DFT results

Task: estimate the r²SCAN+rVV10 result for Si–B–O–N glass (23 at.% Si, 18.8 at.% B, 26.2 at.% O and 32 at.% N) (remark: a learned potential made the glass).
Answer: average Born effective charge of B 2.04 e, average Born effective charge of N -2.08 e, average Born effective charge of O -1.79 e and average Born effective charge of Si 3.25 e

Q: What does r²SCAN+rVV10 give for In21.2Si9.5Sn4.2Zn3O62.1 glass (remark: a learned potential made the glass)?
A: The average Born effective charge of In is 3.26 e, the average Born effective charge of O is -1.97 e, the average Born effective charge of Si is 3.27 e, the average Born effective charge of Sn is 3.87 e and the average Born effective charge of Zn is 2.10 e.

Task: estimate the r²SCAN+rVV10 result for amorphous As30Ge24Te26S20 (remark: a learned potential made the glass).
Answer: average Born effective charge of As 0.34 e, average Born effective charge of Ge 2.20 e, average Born effective charge of S -1.95 e and average Born effective charge of Te -0.95 e

Task: estimate the r²SCAN+rVV10 result for amorphous Si61Al15Mg13Zr11 oxynitride with 45% N (remark: a learned potential made the glass).
Answer: average Born effective charge of Al 2.80 e, average Born effective charge of Mg 2.17 e, average Born effective charge of N -2.33 e, average Born effective charge of O -1.98 e, average Born effective charge of Si 3.20 e and average Born effective charge of Zr 4.42 e

Task: estimate the r²SCAN+rVV10 result for Hf25Si8.3O66.7 glass (remark: a learned potential made the glass).
Answer: average Born effective charge of Hf 4.86 e, average Born effective charge of O -2.27 e and average Born effective charge of Si 3.59 e

Task: estimate the r²SCAN+rVV10 result for In35.1Zn6.2O58.8 glass (remark: a learned potential made the glass).
Answer: average Born effective charge of In 3.23 e, average Born effective charge of O -2.15 e and average Born effective charge of Zn 2.13 e

Q: What does r²SCAN+rVV10 give for amorphous Al70Mg24Hf6 oxide (remark: a learned potential made the glass)?
A: The average Born effective charge of Al is 2.71 e, the average Born effective charge of Hf is 4.40 e, the average Born effective charge of Mg is 2.03 e and the average Born effective charge of O is -1.88 e.

Task: estimate the r²SCAN+rVV10 result for In21.8Sn12.4Ga3.4O62.5 glass (remark: a learned potential made the glass).
Answer: average Born effective charge of Ga 3.00 e, average Born effective charge of In 3.31 e, average Born effective charge of O -2.11 e and average Born effective charge of Sn 4.01 e